DFT results

Within r²SCAN, an In atom (with a share of the trapped electrons; neighbours O at 2.06, 2.15 and 2.63 Å; nearest metal In at 2.83 Å; 3.51 Å from the defect) at an O vacancy holding one H (charge -1; as H on metal; the missing O was bonded to 2 In, 1 Ga and 1 Zn; nearest metals Ga at 1.8 Å, Zn at 1.9 Å, In at 2.3 Å, In at 3.5 Å and In at 3.6 Å) in amorphous InGaZnO4 (cooled at 270 K/ps) (remark: such values missed their lab check, which had only other elements; a learned potential made the glass; metals trap two of the electrons, and in HSE06 such forms are almost never as stable as charge +1; includes a lasting rearrangement of the glass) is found to have a ¹¹⁵In quadrupolar coupling constant C_Q of 434 MHz and an EFG asymmetry parameter η of 0.73.